Computed values

silver aluminate in Pna2<sub>1</sub>, indium-for-aluminum substitution (In<sub>Al</sub>), 1 in 8 / HSE06 / substitutional energy 4.70 eV
hexagonal cadmium telluride, germanium-for-tellurium substitution (Ge<sub>Te</sub>), 1 in 18 / r²SCAN / unit-cell edge length a 4.586 angstrom / length of lattice vector c 7.656 angstrom / mean dopant-site bond length (CN = 4) 2.646 angstrom / atomic volume change ΔΩ/Ω<sub>0</sub> -1.201 %
Li2PtAl in F-43m, (110) surface, 8.5 Å film / HSE12s / theoretical band gap 0.00 eV
BaLa<sub>2</sub>Mn<sub>2</sub>O<sub>7</sub> in I4/mmm, neutral vacancy on the manganese sublattice (V<sub>Mn</sub>), 24-atom cell, from the pure elements / r²SCAN (remark: doubtful) / formation energy 4.48 eV
Hf2Nb2CN3 in P2/m, (110) surface, 5.3 Å film / PET-OMat-S (machine-learned potential) / surface energy γ 1.58 J m⁻²
Na2LiTaS4 in P-42m, neutral Li vacancy, 32-atom cell, from the pure elements / LDA (remark: doubtful: it includes the strain energy of another functional's geometry) / formation energy 3.95 eV
mitrofanovite Pt<sub>3</sub>Te<sub>4</sub> in R-3m / r2SCAN+D3(BJ) / density of states within about 0.4 eV of the Fermi energy 0.312 states/eV per atom
3R-cuprous aluminate, cobalt-for-aluminum substitution (Co<sub>Al</sub>), 1 in 16 / r²SCAN / substitutional energy 4.64 eV